First-principles data

We ran DD-PBE0 on HSE06 geometries on a Pd-for-Al substitution in AlN (charge -2, spin 1/2, about Cs symmetry, nucleus: Al with 4 N at 1.81 to 1.91 Å, 3.2 Å from the atom with the most spin) and found that its quadrupole coupling eQVzz/h of ²⁷Al is -6.47 MHz and its net spin on the atom (in its Voronoi cell) is 0.002 electrons.

When HCO adsorbed on the Rh(111) surface precovered with 3.0 × 10^14 PF3/cm² (A = 1.01 nm²) is calculated with rev-vdW-DF2 (remark: this method missed its lab check on clean surfaces; an adsorbed state may be short-lived), the change in adsorption energy from the clean surface (positive if weaker) is -0.02 eV.

When the band of the bend of OH bonded to Si (mixed with the Si-O stretch of OH bonded to Si; the higher in wavenumber of 2 such; one mode per cell) at the reacting site after the step O-HfI3* + H2S → O-HfI2(SH)* + HI (earlier: HfI4 binds at O-H and loses I as HI) on (101) surface of α-cristobalite SiO2 with 4.9 Q³ silanols/nm² (simulation cell of 1.6 nm²) is calculated with rev-vdW-DF2 (remark: such values missed their lab check in r2SCAN+rVV10; the product may have lower forms), the harmonic wavenumber is 991 cm-1.

When a Sn-for-Mg substitution in ordered Mg0.125Zn0.875Se (space group F-43m) (ordered compound, μi set to the pure elements) is calculated with r2SCAN with HSE06 band edges (remark: not checked against measurements), the formation energy with Fermi level in mid gap is 3.12 eV and the most stable charge with Fermi level in mid gap is 2 e.

When a Zn atom (bonded to 4 O; 3.62 Å from the defect) at two interstitial H from a split H2 (charge 0; as one H on metal and a hydroxyl; the metals nearest to either H are Zn at 1.6 Å, In at 2.7 Å, In at 2.8 Å, Zn at 2.8 Å and In at 3.1 Å) in amorphous InGaZnO_x (In/Ga/Zn molar ratio 2/1/2) is calculated with LAK on r2SCAN geometries (remark: such values missed their lab check; a learned potential made the glass), the quadrupole coupling C_Q of ⁶⁷Zn is -20.3 MHz.

We ran r2SCAN on HSE06 geometries on the N–P complex (N_O–P_Si) in zircon (ZrSiO4) (charge +1, spin 1/2, about Cs symmetry, nucleus: O with 1 P at 1.54 Å and 2 Zr at 2.20 to 2.42 Å, 2.43 Å from the atom with the most spin) (remark: in a test radical the isotropic part was over 25% off the all-electron value) and found that its isotropic ¹⁷O hyperfine coupling a is -0.42 MHz and its axial ¹⁷O hyperfine coupling b (A∥ = a + 2b) is -3.99 MHz.

When the reaction Ni(CH2CHCH2)2* → Ni(CH2CHCH2)* + CH2CHCH2* on Ni-terminated δ-Ni2Si(100) (axes b < a < c) precovered with 2.9 CH2CHCH2 per nm² (A = 1.05 nm²) is calculated with harmonic transition-state theory on optB88-vdW//rev-vdW-DF2 (remark: the same calculation in rev-vdW-DF2 missed its lab check on clean surfaces' barriers; the saddle has no imaginary mode on a rigid slab; may be too fast, as any rise to the separated fragments isn't counted), the log10 of the forward rate constant in s⁻¹ (200 °C) is 2.9, the log10 of the forward rate constant in s⁻¹ (300 °C) is 4.7, the log10 of the forward rate constant in s⁻¹ (400 °C) is 5.9 and the log10 of the reaction probability per collision from the gas (300 °C, if the layer doesn't block it) is -5.6.

We ran r2SCAN meta-GGA on an O atom (bonded to 3 Ga; to 4 Ga without the defect; 3.02 Å from the defect) at an O vacancy (charge 0; the missing O was bonded to 3 Ga and 1 Zn; nearest metals Ga at 1.4 Å, Ga at 1.8 Å, Zn at 2.6 Å, Ga at 2.8 Å and Ga at 3.5 Å) in amorphous gallium-zinc oxide (5:1 Ga:Zn) (remark: such values missed their lab check; a learned potential made the glass; includes a lasting rearrangement of the glass) and found that its quadrupole coupling C_Q of ¹⁷O is 5.79 MHz and its field-gradient asymmetry η is 0.23.

When the reaction H2O* → OH* + H* on Ru(0001) precovered with 1.9 (Cp) per nm² (1.59 nm² cell) is calculated with harmonic transition-state theory on r2SCAN+rVV10//rev-vdW-DF2 (remark: the same calculation in rev-vdW-DF2 missed its lab check on clean surfaces' barriers), the log10 of the forward rate constant in s⁻¹ (200 °C) is 7.4, the log10 of the forward rate constant in s⁻¹ (300 °C) is 8.3, the log10 of the forward rate constant in s⁻¹ (400 °C) is 8.9 and the log10 of the backward rate constant in s⁻¹ (300 °C, per site at unit coverages) is 2.6.

We ran HSE06 hybrid DFT on Mn on Ga's site next to O on N's site in wurtzite GaN (space group P63mc) (charge +1, spin 2, about Cs symmetry, nucleus: O with 3 Ga at 1.99 to 2.00 Å and 1 Mn at 2.15 Å, part of the defect, 2.15 Å from the atom with the most spin) and found that its principal ¹⁷O hyperfine value (smallest in size) is -9.76 MHz, its principal ¹⁷O hyperfine value (middle in size) is -10.8 MHz, its principal ¹⁷O hyperfine value (largest in size) is -15.8 MHz and its core-polarization part of the isotropic ¹⁷O hyperfine coupling is 1.69 MHz.

When interfacial Ru in the Ir(111)/bcc-Ta(110) coincidence-lattice supercell (1 solute per 0.77 nm², 6:5 surface unit cell match, twist angle 19.5°, Ta strain 0.8% and -1.3%) is calculated with r2SCAN meta-GGA (remark: this method missed its lab check; an idealized interface, with no sites tried inside the Ta; the conductor would break within itself first), the Rice-Wang change in the work of separation per solute atom (negative if embrittling) (solute on the Ta fracture surface) is -0.13 eV and the change in the work of separation per area (solute on the Ta fracture surface) is -0.03 J/m².

We ran ωB97M-V/C-PCM//B3LYP-D4 on HCl attack on a GaCl2(H2O)-PH2 cluster representing GaP with Ga–P bond rupture in aqueous medium (reactants plus 3 explicit H2O, preformed etchant complex conc. 1 M, incoming group attaches to the metal first) (remark: this method missed its lab check; includes the metal's uptake of water; the metal may hold too few waters) and found that its Gibbs energy of the first intermediate relative to the separated reactants (with the bond whole and no new group other than water on the metal, 25 °C) is -23.1 kJ/mol.

We ran r2SCAN on r2SCAN+rVV10 geometries on a free-standing (010) film of 6 cation layers cut from polar orthorhombic (Pmn21) HfO2 (indexed on a 3.4 × 5.1 × 3.8 Å cell, with 2 H2O taken up on each face per 26 Å² cell) (remark: not checked against measurements) and found that its energy relative to the bulk monoclinic (P21/c) phase and free H2O at 0 K is 128.7 meV per cation and its energy of the crystal that it was cut from relative to the bulk monoclinic (P21/c) phase is 125.0 meV per cation.

We ran harmonic transition-state theory on optB88-vdW//rev-vdW-DF2 on the reaction CH3CNC(CH)CH2* → CH2C(CH)N* + CH3C* on Al/Cu-terminated θ-CuAl2(101) (remark: the same calculation in rev-vdW-DF2 missed its lab check on barriers; the surface itself rearranges; a lower minimum than the products' lies just after the saddle) and found that its log10 of the backward rate constant in s⁻¹ (300 °C, per site at unit coverages) is 0.0.

We ran DD-PBE0 on HSE06 geometries on the N–Nb complex (N_O–Nb_Zr) in monoclinic ZrO2 (charge +1, spin 1/2, on the O site with 3 Zr at a mean 2.09 Å, about C1 symmetry, nucleus: Nb with 6 O at 1.91 to 2.23 Å and 1 N at 2.02 Å, part of the defect, 2.02 Å from the atom with the most spin) (remark: not checked against measurements; this charge is never the stable one; the sign means little, as η is near 1) and found that its quadrupole coupling eQVzz/h of ⁹³Nb is 55.3 MHz.

When V_O defect in amorphous In-Ga oxide, In/Ga = 1/2 (180-atom model no. 4) is calculated with HSE06 (relaxed in HSE06) (remark: a learned potential made the glass; not checked against measurements; the RPA puts such levels lower in energy), the transition level below conduction band (+2/0, between each charge's most stable site) is -0.24 eV.

We ran rev-vdW-DF2 on the reaction MoHCp(CO)3* → MoHCp(CO)2* + CO* on Mo(110) precovered with 11.4 O per nm² (1.75 nm² cell) (remark: this method missed its lab check on clean surfaces' barriers; a bond is so stretched that an adsorbate may be little more than its pieces; it may split as it lands; the layer has a lower arrangement that the search missed) and found that its activation barrier from the adsorbed reactant is 0.47 eV.

When Ga on Si's site next to interstitial C in 4H-SiC (space group P63mc) (4H polytype, charge +1, on the Si site with 4 C at 1.89 to 1.90 Å and the C site with 4 Si at 1.89 Å, atom: Si with 4 C at 1.85 to 1.87 Å, 2.6 Å from the defect) is calculated with HSE06 ΔSCF on r2SCAN geometries (remark: such values missed their lab check; the frozen core may make Si's shifts 10 to 20% too large), the core-level Si 2p binding-energy shift (relative to the same site in the perfect crystal) is 0.88 eV and the core-level Si 2p binding-energy shift (relative to the mean over Si's sites in the perfect crystal) is 0.90 eV.

When an extra Rh atom in amorphous GeS2 (charge +2, Fermi level at mid-gap, mean over cells' lowest sites) is calculated with r2SCAN meta-GGA (remark: not checked against measurements; a learned potential made the glass; the guest binds to a flaw of the glass in some cells; an electronic state is unsure; charge or spin leaves the guest in some cells; the glass settled further in some cells), the solution energy (against bulk Rh) is 1.42 eV and the solution energy (against a free Rh atom) is -3.98 eV.

When an intermediate of the gas-phase reaction Hf(CH3)2Cp2 + Si(OH)3(Si(OH)3) → Hf(Si(OH)3)(CH3)Cp2 + Si(OH)3(CH3) (singlet, whose only reacting bonds are the old Si-Si and the new Si-C; second reactant: a molecular model of an oxygen vacancy, which is an Si-Si bond; surface modeled: silica) is calculated with ωB97X-D3(BJ), the entropy at 298 K and 1 bar relative to the separated reactants is -223.9 J/(mol K), the Hf-O distance (shorter additional bond between the two reactants) is 2.22 Å, the Hf-O Mayer bond order (shorter additional bond between the two reactants) is 0.40, the Hf-O distance (longer additional bond between the two reactants) is 2.23 Å, the Hf-O Mayer bond order (longer additional bond between the two reactants) is 0.51 and the total Hirshfeld charge on the first reactant's atoms is 0.12 e.

We ran r2SCAN meta-GGA on an O atom (bonded to 2 Ga and 1 Zn; 2.98 Å from the defect) (the lower in coupling of 2 such) at an O vacancy holding one H (charge +1; as H on metal; the missing O was bonded to 2 Ga and 1 Zn; nearest metals Ga at 1.9 Å, Ga at 1.9 Å, Zn at 2.3 Å, Zn at 3.6 Å and Zn at 3.7 Å) in amorphous In-Ga-Zn oxide (In:Ga:Zn = 1:4:1) (remark: such values missed their lab check; a learned potential made the glass) and found that its quadrupole coupling C_Q of ¹⁷O is 4.73 MHz and its field-gradient asymmetry η is 0.30.

We ran r2SCAN meta-GGA on palladium interstitial in hydrogenated SiCN glass, 39 at.% hydrogen (q = +1, ensemble mean over amorphous models, lowest-energy site in each) (remark: this method missed its lab check; the glass is a bond-switching model) and found that its distance from Pd to its nearest atom is 1.84 Å.

We ran r2SCAN meta-GGA on Ru substituting for Si at the coincidence interface of C54 TiSi2(001) with Si-terminated 3C-SiC(111) (substituting for Si 3.2 Å from the interface plane, one solute atom per 0.59 nm², matched at 3:7 surface cells, rotated by 10.7°, SiC strained by 1.6% and 1%, with a the shortest axis and c the longest) (remark: not checked against measurements; an idealized interface, with no sites tried inside the SiC) and found that its segregation energy from a substitutional site in bulk TiSi2 (negative if bound) is -1.61 eV.

We ran ωB97M-V/SMD//B3LYP-D4 on the third transition state in the aqueous cleavage of the Ge-O bond of GeF3-OSi(OH)3 (a cluster model of a silicate of Ge) by HCl (3 further explicit waters, etchant at 1 mol/L, its parts already together, associative path; at this point: H transfer) and found that its Ge-O Wiberg bond order (bond to the leaving group) is 0.44, its intrinsic atomic orbital charge on the central Ge is 1.69 e and its intrinsic atomic orbital charge on the leaving O is -0.88 e.

We ran TASK on r2SCAN geometries on ZnO (space group P6_3mc) doped with 5.9×10²⁰ cm⁻³ of La replacing 1.39% of the Zn atoms (periodic dopants in the neutral charge state, lattice vectors of the r2SCAN-relaxed undoped host, spin-orbit effects omitted) (remark: not checked against measurements) and found that its mean energy of the La f level in the conduction band (above the valence band edge) is 5.50 eV, its bottom of the La f level in the conduction band (above the valence band edge) is 5.03 eV, its top of the La f level in the conduction band (above the valence band edge) is 5.92 eV, its filling of the La f level in the conduction band is 0.0 % and its share on La of the La f level in the conduction band is 79 %.

We ran r2SCAN meta-GGA on a Ga atom (bonded to 4 O; 3.14 Å from the defect) at interstitial H (charge -1; as a hydroxyl; nearest metals Zn at 2.2 Å, Zn at 2.4 Å, Zn at 2.5 Å, In at 3.0 Å and In at 3.1 Å) in amorphous InGaZnO_x (In/Ga/Zn molar ratio 3/2/1) (remark: not checked against measurements; a learned potential made the glass; the structure isn't a minimum in HSE06; it may ionize in a larger cell; metals trap two of the electrons, and in HSE06 such forms are almost never as stable as charge +1; without the cell's charged background, about 0.2 eV higher per unit of positive charge; with the core hole its sign may differ) and found that its initial-state Ga 1s binding-energy shift (relative to its element's mean in the defect-free film) is -0.18 eV and its initial-state Ga 1s binding-energy shift (relative to the same atom without the defect) is -0.16 eV.

We ran r2SCAN on HSE06 geometries on the Fe–Li complex (Fe_Ga–Li_Ga) in β-Ga2O3 (space group C2/m) (charge -2, spin 5/2, on the Ga site with 6 O at a mean 2.00 Å and the Ga site with 6 O at a mean 2.00 Å, about C1 symmetry, nucleus: O with 1 Ga at 1.79 Å, 1 Fe at 1.86 Å and 1 Li at 2.06 Å, 1.86 Å from the atom with the most spin) (remark: in a test radical the isotropic part was over 25% off the all-electron value) and found that its isotropic ¹⁷O hyperfine coupling a is -18.4 MHz and its axial ¹⁷O hyperfine coupling b (A∥ = a + 2b) is -2.07 MHz.

We ran ωB97X-D3(BJ) on the gas-phase reaction MoOF4 + (CH3)2NNH2 → MoO(CH3N(CH3)NH)F3 + HF and found that its Mo-F distance (reacting bond in the first reactant) is 1.84 Å, its Mo-F Mayer bond order (reacting bond in the first reactant) is 0.90, its Hirshfeld charge on the Mo in the first reactant is 1.13 e, its H-N distance (reacting bond in the second reactant) is 1.01 Å and its H-N Mayer bond order (reacting bond in the second reactant) is 0.99.

We ran r2SCAN+rVV10 on a CaTiO3–CaZrO3 perovskite superlattice with (110) orientation (1 + 1 cation planes per period, cell relaxed to zero stress, P21/c) (remark: not checked against measurements) and found that its effective coordination number of Zr is 6, its largest displacement of Zr from its ideal site is 0.03 Å, its mean bond length of Ti is 1.932 Å, its shortest bond of Ti is 1.812 Å, its effective coordination number of Ti is 5.1 and its largest displacement of Ti from its ideal site is 0.14 Å.

We ran ωB97M-V/SMD//B3LYP-D4 on the aqueous cleavage of the Ga-N bond of Ga(OH)2(H2O)-NHGa(OH)2(H2O) (a cluster model of GaN) by HF2⁻ (3 further explicit waters, etchant at 1 mol/L, a path on which the metal first binds the new group) (remark: this method missed its lab check; includes the metal's uptake of water; the metal may hold too few waters; forms with a further bridge, which can be much lower, were left out) and found that its electronic energy of the product complex relative to the separated reactants is -131.8 kJ/mol.

We ran r2SCAN molecular dynamics on a recoil event initiated on the silicon sublattice of Si2N2O (sinoite structure, c < b < a, PKA with 3 N and 1 O nearest neighbours, 200 atoms at 0 K, launch direction [-0.32 1 -0.84] lying 36° from the nearest bond, closest pass 1.0 Å to the O atom 3.6 Å ahead, a single trajectory at a recoil energy of 61.6 eV) and found that its potential energy over the perfect crystal's (at 36.97 fs) is 38.74 eV, its potential energy over the perfect crystal's (at 54.35 fs) is 44.81 eV, its potential energy over the perfect crystal's (at 81.57 fs) is 42.65 eV, its potential energy over the perfect crystal's (at 122.37 fs) is 34.31 eV, its potential energy over the perfect crystal's (at 183.96 fs) is 32.47 eV and its potential energy over the perfect crystal's (at 275.04 fs) is 26.18 eV.

We ran RPBE ΔSCF on r2SCAN+rVV10 geometries on an O atom (bonded to Mo) of intact adsorbed MoO2Cl2 on bare Pt(111) slab (at a coverage of 0.94/nm²) (remark: not checked against measurements; partly dissociated, with a bond stretched by over 18%) and found that its core-level O 1s binding-energy shift (relative to O bonded to Mo in gaseous MoO2Cl2, after adding the adsorbate-free surface's work function) is -3.14 eV.